Computed values

With HSE06 hybrid DFT, we obtain for the (100) facet of BeZnS<sub>2</sub> (beryllium zinc sulfide) (Pna2<sub>1</sub>) (9.3 Å film) a computed band gap of 4.3 eV.

With AM05, we obtain for the Fe-Co-Pt compound Fe<sub>2</sub>Co<sub>3</sub>Pt<sub>2</sub> (C2/m) a computed band gap of 0.0 eV.

With MVS, we obtain for the Mg-Pt-Ni compound Mg<sub>5</sub>Pt<sub>6</sub>Ni (Immm) a density of electronic states g(E) within roughly 0.4 eV on either side of the Fermi level of 0.469 states/eV per atom.

With HSE06 hybrid DFT, we obtain for a B<sub>i</sub><sup>0</sup> center in TiCu<sub>2</sub>Ge (titanium copper germanide) (P4/mmm) (32-atom cell) a density of electronic states g(E) within roughly 0.4 eV on either side of the Fermi level of 0.330 states/eV per atom.